Computed values

a-InGaZnO4 model prepared by cooling at 270 K/ps, O atom (bonded to 1 Ga and 2 Zn; 2.83 Å from the defect) at interstitial H (charge -1; as H on metal; nearest metals In at 1.7 Å, Zn at 3.0 Å, Ga at 3.2 Å, Zn at 3.4 Å and Zn at 3.5 Å) / LAK on r²SCAN geometries (remark: such values missed their lab check; a learned potential made the glass; usually not the lowest form at this charge) / quadrupole coupling C_Q of ¹⁷O: 4.39 MHz